Calculated properties

At the r2SCAN+rVV10 level, a Br atom (in Br2Si; bonded to Si; one of 2 alike) of reacted SiBr4 (split into Br2Si (on Co and Si) and 2 × Br (on Co and Si)) on pristine CoSi2(111) terminated by a complete Si–Co–Si triple layer (coverage 0.91 per nm²) (remark: other products may be lower) shows a bond length Br-Si of 2.27 Å and a height above the adsorbate-free surface's top heavy atom of 2.7 Å.